HSE06 predicts that CdHg4S2Se3 (R3m, No. 160) has a theoretical band gap of 0.20 eV.
r2SCAN gives MgCdHgZnTe4 (Pm) a theoretical band gap of 1.16 eV.